DFT results

* elementary step Mo(C<sub>2</sub>H<sub>5</sub>)Cl<sub>3</sub>* + H* → MoCl<sub>3</sub>* + C<sub>2</sub>H<sub>6</sub>* on Mo(110): optB88-vdW//rev-vdW-DF2 (remark: the same calculation in rev-vdW-DF2 missed its lab check; a bond is so stretched that an adsorbate may be little more than its pieces; further bonds break past the saddle) ΔE‡ from the separately adsorbed reactants 1.01 eV
* the reaction Rh(cod)(Cp)* + O* → Rh(cod)* + cyclo[CH(O)CHCHCHCH]* on Rh(111) precovered with 5.1 O per nm², 1.57 nm² cell, cod: 1,5-cyclooctadiene: rev-vdW-DF2 (remark: this method missed its lab check on clean surfaces' barriers; the path may rise further; only an estimate, as no saddle converged) ΔE‡ from the separately adsorbed reactants 1.19 eV
* elementary step CHCCHCCCHCHO* + O* → CHCCHCCCHCO* + OH* on Ru(10-11): r2SCAN+rVV10//rev-vdW-DF2 (remark: the same calculation in rev-vdW-DF2 missed its lab check; a lower path, on which other bonds change too, may exist; the barrier may be far too high, as the path may not begin at the reactant's lowest pose) ΔE‡ from the separately adsorbed reactants 1.72 eV
* reaction dmap* + H2O* → Hdmap* + OH* on Cu(111), Hdmap: 1-dimethylamino-2-propanol, dmap: 1-dimethylamino-2-propoxide: RPBE//rev-vdW-DF2 ΔE‡ from the separately adsorbed reactants 0.22 eV
* elementary step CH<sub>3</sub>CH* + O* → CH<sub>2</sub>CH* + OH* on Co(0001): rev-vdW-DF2 (remark: this method missed its lab check) ΔE‡ from the separately adsorbed reactants 1.19 eV
* surface reaction MoO<sub>2</sub>(NH<sub>2</sub>)Cl(ads) + H(ads) → MoO<sub>2</sub>(NH<sub>2</sub>)(ads) + HCl(ads) on Mo/N-terminated β-Mo<sub>2</sub>N(001): RPBE//rev-vdW-DF2 (remark: probably too high; only an estimate, as no saddle converged; the top lies below the separated reactants or products) ΔE‡ from the separately adsorbed reactants 2.22 eV
* elementary step CCHCHCHC* + O* → CCHCHCC* + OH* on Ir(211): RPBE//rev-vdW-DF2 ΔE‡ from the separately adsorbed reactants 1.64 eV
* the reaction Al(CH3CH(CH2)CH3)3F* + IrF5* → Al(CH3CH(CH2)CH3)2F* + Ir(CH3CH(CH2)CH3)F5* on Al/Ir-terminated IrAl(110): r2SCAN+rVV10//rev-vdW-DF2 (remark: the same calculation in rev-vdW-DF2 missed its lab check; a bond is so stretched that an adsorbate may be little more than its pieces; the path may rise further; the barrier may be far too high, as the path may not begin at the reactant's lowest pose; the path may not begin at the reactant's pose; only an estimate, as no saddle converged) ΔE‡ from the separately adsorbed reactants 3.01 eV